DFT results

PET-MAD-S 1.6 (machine-learned potential) predicts that TlGeGaF6 (P3) has a formation energy per atom of -2.4 eV per atom. DFT (LDA) gives intermetallic HfRh2Pt (P4/mmm) a formation energy per atom of -0.9 eV per atom. DFT (LDA) predicts that In4TeSe2S (Cm) has a formation energy per atom of -0.5 eV per atom. RPA@r2SCAN gives TaWS2Se2 (P3m1) a formation energy per atom of -0.9 eV per atom. r2SCAN+rVV10+SOC predicts that Au2Al2SeS3 (Pm) has a formation energy per atom of -0.8 eV per atom. MACE-MPA-0 (machine-learned potential) predicts that wurtzite BeTe has a formation energy per atom of -0.4 eV per atom. PBEsol+D3 gives Sr4As2O (I4mm) a formation energy per atom of -1.8 eV per atom. DFT (LDA) gives GaAl3P3Sb (P3m1) a formation energy per atom of -0.4 eV per atom.